DFT results

| compound | space group | system | functional | result | measured |
|---|---|---|---|---|---|
| Nb15V | Cmmm | +6.75% shear strain between [001] and [100] | DFT (PBEsol) | density of states within about 0.4 eV of the Fermi level 1.348 states/eV per atom; shear stress 1.443 GPa | - |
| C5H8Te3 | C2/c | - | r²SCAN+rVV10 | mean electron effective mass 0.88 m_e | - |
| Fe7Ni3 | C2/m | - | DFT (PBEsol) | longitudinal speed of sound in a polycrystal 4.963 km/s; transverse speed of sound in a polycrystal 2.749 km/s; elastic Debye temperature 412.3 K | Fe0.7Ni0.3 (alloy, fcc, Fm-3m): longitudinal speed of sound 4.65 km/s (polycrystal, 298 K, austenitic, 30% Ni, ultrasonic), transverse speed of sound 2.69 km/s (polycrystal, 298 K, austenitic, 30% Ni, ultrasonic) |
| Li3Ge | Fm-3m | - | DFT (r2SCAN) | formation energy -0.3 eV/atom | - |